First-principles data

harmonic transition-state theory on RPBE//rev-vdW-DF2 predicts that the reaction HCO* → CH* + O* on Al/Cu-terminated θ-CuAl2(101) has a log10 of the backward rate constant in s⁻¹ (300 °C, per site at unit coverages) of -0.9. DFT-r2SCAN predicts that an isolated [110] nanowire with a diameter of 0.76 nm, made of cubic PtAl2 (space group Fm-3m, No. 225) (11 atoms per repeat, as Al7Pt4) (remark: magnetic here, unlike the bulk, perhaps spuriously) has a mean change in bond length on relaxing from the ideal cut of -3.2 % and a largest distance between nuclei across the wire of 7.1 Å. PBEsol + non-self-consistent spin-orbit coupling on rescaled r2SCAN geometries gives a free-standing 0.56 nm thick (100) film of PdSi (space group Pnma) (8 atomic layers, both faces Si-terminated and cut 0.97 Å above the next Pd layer, 300 K, current along [010]) (remark: not checked against measurements) a ballistic conductance per width (Fermi level shifted by -0.2 eV) of 3.09 G₀/nm, a ballistic conductance per width (Fermi level shifted by -0.1 eV) of 2.93 G₀/nm, a ballistic conductance per width (Fermi level shifted by +0.1 eV) of 3.21 G₀/nm and a ballistic conductance per width (Fermi level shifted by +0.2 eV) of 3.59 G₀/nm. DFT-r2SCAN gives Cr on C's site in Si2CN4 (space group Aea2) (remark: this charge state isn't settled) a distance from the Cr atom to its nearest neighbour, N (charge -1) of 1.65 Å and a displacement of the Cr atom from the lattice site (charge -1) of 1.15 Å. LAK on r2SCAN geometries gives a Zn atom (bonded to 4 O; 3.98 Å from the defect) at an O vacancy holding one H (charge +1; as H on metal; the missing O was bonded to 1 In and 3 Zn; nearest metals Zn at 1.9 Å, Zn at 1.9 Å, In at 2.4 Å, Zn at 2.8 Å and In at 3.0 Å) in amorphous oxide of In and Zn in the atomic ratio 1:2 (remark: such values missed their lab check; a learned potential made the glass; includes a lasting rearrangement of the glass) a quadrupole coupling C_Q of ⁶⁷Zn of 38.5 MHz. LDA on r2SCAN+rVV10 geometries predicts that a free-standing (111) slab of monoclinic (P21/c) HfO2 with 6 cation layers (bare, doped with 2 N for O and 1 O vacancy per 49 Å² cell, dopants in the middle layers) (remark: not checked against measurements) has a solution energy (taking up NH3 and giving off H2O) of 3.273 eV per N and a magnitude of the change on doping in the vacuum-level step of 0.01 eV. LAK on r2SCAN geometries gives a Ga atom (bonded to 4 O; 3.09 Å from the defect) at interstitial H (charge +1; as a hydroxyl; nearest metals In at 2.5 Å, Ga at 2.5 Å, Ga at 2.7 Å, Ga at 3.1 Å and Ga at 3.1 Å) in amorphous oxide of In and Ga in the atomic ratio 1:1 (remark: such values missed their lab check; a learned potential made the glass; includes a lasting rearrangement of the glass) a quadrupole coupling C_Q of ⁷¹Ga of 17.4 MHz. r2SCAN with HSE06 band edges predicts that a vanadium atom occupying a Hf lattice site in tetragonal HfSiO4 (space group I41/amd, No. 141) (remark: less sure for a partly filled d or f shell; the host's gap may be too narrow; this method missed its lab check) has a transition level above valence band (+1/0) of 1.78 eV, a transition level below conduction band (+1/0) of 5.46 eV, a transition level above valence band (0/-1) of 2.92 eV, a transition level below conduction band (0/-1) of 4.33 eV, a transition level above valence band (-1/-2) of 5.16 eV and a transition level below conduction band (-1/-2) of 2.09 eV. LAK on r2SCAN geometries gives MgZnO2 (Pmc21) with Si on 12.5% of the Mg sites (2.6×10²¹ cm⁻³) (ordered alloy, periodic array of neutral dopants, at the undoped r2SCAN lattice, no spin-orbit coupling) (remark: not checked against measurements) a number of free electrons per dopant of 2. TASK on r2SCAN geometries gives Zn2SnO4 (P4122) doped with Al on 3.12% of the Zn sites (7.7×10²⁰ cm⁻³) (periodic array of neutral dopants, site beside 6 O, at the undoped r2SCAN lattice, no spin-orbit coupling) (remark: the same calculation in HSE06 missed its lab check) a calculated change in the band gap (undoped host with as many electrons in jellium) of -0.028 eV, a rise of the absorption edge (undoped host with as many electrons in jellium) of 0.858 eV, an optical effective mass (undoped host with as many electrons in jellium) of 0.414 m_e and a unscreened plasma energy (undoped host with as many electrons in jellium) of 1.60 eV. r2SCAN on r2SCAN+rVV10 geometries predicts that a substrate-free film of 6 cation layers cut parallel to (0001) from a wurtzite-type GaN crystal (P63mc) (2×2 cell, with 4 × (NH2⁻ added on the positive face and H⁺ added on the negative face) per 35 Å² cell) (remark: not checked against measurements; unsure, as the film's gap is nearly or fully closed in r2SCAN+rVV10; includes the effect of the field from its faces' net charge) has an excess energy per surface area (mean of both faces, relative to the crystal and free NH3 at 0 K) of 0.620 J/m², an energy relative to the bulk wurtzite (P63mc) phase and free NH3 at 0 K of 113.3 meV per cation and an energy change from the bare film (per pair of charges put on the faces, taking up NH3, negative if favorable) of -2.934 eV. r2SCAN ΔSCF on r2SCAN+rVV10 geometries gives a C atom (in C2H8AlN2; bonded to 3 H and C) of the adsorbed product of the step N-AlEt2* + N2H4 → N-AlEt(NHNH2)* + C2H6 (earlier: AlEt3 monomer binds at N-H and loses Et as C2H6) on AlN(10-10) slab with each top Al terminated by a single NH2 and each top N by a single H (coverage 1.08 per nm²) (remark: not checked against measurements; the product may have lower forms) a core-level C 1s binding-energy shift (relative to C bonded to 3 H and C in gaseous AlEt3) of -1.42 eV, an initial-state part of the C 1s shift (relative to C bonded to 3 H and C in gaseous AlEt3) of -0.35 eV and a final-state (screening) part of the C 1s shift (relative to C bonded to 3 H and C in gaseous AlEt3) of -1.07 eV. r2SCAN-D4//ωB97X-D3(BJ) predicts that the gas-phase dissociative electron attachment e⁻ + Co(CO)2(NO)(py) → Co(CO)2(py) + NO⁻ (py: pyridine) (remark: not checked against measurements) has a thermochemical threshold energy at 0 K of 2.22 eV. PBEsol on rescaled r2SCAN geometries predicts that an unsupported (101) film with a thickness of 1.19 nm, made of tetragonal MoSi2 (space group I4/mmm, No. 139) (12 atomic layers, both faces Si-terminated and cut 0.99 Å above the next Mo layer, with 7.4 N atoms/nm² adsorbed in an ordered layer on the top face, 300 K, current along [1-1-1]) (remark: not checked against measurements; partly reconstructed from the ideal cut) has a ballistic conductance per width (Fermi level shifted by -0.2 eV) of 5.28 G₀/nm, a ballistic conductance per width (Fermi level shifted by -0.1 eV) of 4.81 G₀/nm, a ballistic conductance per width (Fermi level shifted by +0.1 eV) of 4.25 G₀/nm and a ballistic conductance per width (Fermi level shifted by +0.2 eV) of 3.43 G₀/nm. DFT-r2SCAN gives a Zn atom (bonded to 6 O; 3.82 Å from the defect) at an O vacancy holding one H (charge +1; as H on metal; the missing O was bonded to 2 Ga and 2 Zn; nearest metals Ga at 1.8 Å, Ga at 2.1 Å, Zn at 2.4 Å, Zn at 2.4 Å and Zn at 3.5 Å) in amorphous oxide of Ga and Zn in the atomic ratio 1:1 (remark: not checked against measurements; a learned potential made the glass; without the cell's charged background, about 0.2 eV higher per unit of positive charge; with the core hole its sign may differ) an initial-state Zn 1s binding-energy shift (relative to its element's mean in the defect-free film) of -0.51 eV and an initial-state Zn 1s binding-energy shift (relative to the same atom without the defect) of 0.12 eV. DFT-r2SCAN predicts that Be-doped Ge (Fd-3m, 3.12 at.% substitutional Be, 1.4×10²¹ cm⁻³) (periodic array of neutral dopants, at the undoped r2SCAN lattice, no spin-orbit coupling, conduction band edge taken at L) (remark: the same calculation in HSE06 missed its lab check) has a rise of the absorption edge (undoped host with as many holes in jellium) of 1.296 eV, an optical effective mass (undoped host with as many holes in jellium) of 0.363 m_e and a unscreened plasma energy (undoped host with as many holes in jellium) of 3.22 eV.